formula  system  theory  remark  initial-state ΔBE(O 1s) vs. the O mean in the defect-free film [eV]  defect-induced initial-state shift in the O 1s binding energy of the same atom [eV]
non-crystalline Ga-Zn oxide of metal composition Ga:Zn = 1:5  O atom (bonded to 1 Ga and 2 Zn; 2.73 Å from the defect) at interstitial H (charge -1; as H on metal; nearest metals Zn at 1.6 Å, Zn at 1.7 Å, Zn at 2.5 Å, Zn at 3.0 Å and Ga at 3.0 Å)  r²SCAN  not checked against measurements; a learned potential made the glass; usually not the lowest form at this charge; includes a lasting rearrangement of the glass; without the cell's charged background, about 0.2 eV higher per unit of positive charge; with the core hole its sign may differ  -0.13  -0.18
In₂O₃ in the amorphous state  O atom (bonded to 4 In; 3.25 Å from the defect) at an O vacancy holding two H (charge +2; as one H on metal and a hydroxyl; the missing O was bonded to 3 In; nearest metals In at 2.2 Å, In at 2.3 Å, In at 2.4 Å, In at 3.2 Å and In at 3.2 Å)  r²SCAN  not checked against measurements; a learned potential made the glass; without the cell's charged background, about 0.2 eV higher per unit of positive charge; with the core hole its sign may differ  -0.03  0.21
amorphous In-Ga-Zn oxide (In:Ga:Zn = 2:1:3)  O atom (bonded to 1 In and 3 Zn; 2.57 Å from the defect) at interstitial H (charge -1; as H on metal; nearest metals Zn at 1.7 Å, Ga at 1.8 Å, In at 2.6 Å, Ga at 3.0 Å and Zn at 3.0 Å)  r²SCAN  not checked against measurements; a learned potential made the glass; usually not the lowest form at this charge; without the cell's charged background, about 0.2 eV higher per unit of positive charge; with the core hole its sign may differ  -0.23  -0.13
non-crystalline In-Ga oxide of metal composition In:Ga = 2:1  O atom (bonded to 3 In; 2.36 Å from the defect) at interstitial H (charge -1; as H on metal; nearest metals In at 1.9 Å, In at 2.0 Å, In at 2.3 Å, Ga at 3.2 Å and In at 3.3 Å)  r²SCAN  not checked against measurements; a learned potential made the glass; usually not the lowest form at this charge; without the cell's charged background, about 0.2 eV higher per unit of positive charge; with the core hole its sign may differ  -0.68  -0.23